Calculated properties

Ca6Mg3AgAu2 (Cmmm)
functional: DFT (r2SCAN)
formation enthalpy: -0.36 eV per atom

Mg6PbO8 (Fm-3m)
functional: r2SCAN+rVV10
electron band mass: 0.37 mₑ

BeGaAlTe4 (I-4), -0.8% biaxial strain in the (001) plane
functional: hybrid DFT (HSE06)
perpendicular strain ε⊥ along the (001) normal: 0.642 %

Ta5W2 (R-3m, No. 166)
functional: DFT-PBEsol
electronic density of states near the Fermi level (within about 0.2 eV): 0.967 states/eV per atom
shear modulus (VRH average): 81.35 GPa
E_VRH: 218.9 GPa
elastic stiffness constant C11: 340.5 GPa
elastic stiffness constant C12: 183.4 GPa
elastic stiffness constant C13: 175.4 GPa

CuBOSe (Cc, No. 9), under 1.5 GPa pressure
functional: hybrid DFT (HSE06)
calculated band-gap energy: 2.31 eV

ZrRuZnIn (F-43m, No. 216)
functional: DFT-PBEsol
remark: without LO-TO splitting
highest phonon wavenumber at q = 0 (without LO–TO splitting): 198 cm-1

AgPt (P4/nmm, No. 129)
functional: hybrid DFT (HSE06)
remark: without LO-TO splitting
highest phonon wavenumber at q = 0 (without LO–TO splitting): 179 cm-1

NaGeP (P6_3mc, No. 186)
functional: PET-OMat-S (machine-learned potential)
frequency of the lowest Γ-point optical mode (negative values denote imaginary frequencies): 44.90 cm-1
lattice thermal conductivity at 300 K, averaged over x, y and z: 4.129 W/m·K
lattice thermal conductivity perpendicular to the c axis at 300 K: 5.364 W/m·K
phonon thermal conductivity along the c-axis at 300 K: 1.659 W/m·K
isotopically pure lattice thermal conductivity κ_pure at 300 K, averaged over x, y and z: 4.264 W/m·K